First-principles data

DFT-r2SCAN predicts that RhGa2O6 (Pnnm) has an average volume per atom of 10.6 Å3/atom.